DFT results

Formula & Space group & Method & Elastic constant C11 [GPa] & Elastic constant C12 [GPa] & Elastic constant C13 [GPa] & Elastic constant C22 [GPa] & Elastic constant C23 [GPa] & Elastic constant C33 [GPa] \\
\hline
Nb5Rh & Cmmm & r²SCAN & 266 & 170 & 145 & 281 & 146 & 293 \\
Na2Mn(NH2)4 & P2_1/c, #14 & r²SCAN & 30.8 & 10.6 & 10.5 & 36.1 & 14.5 & 48.2 \\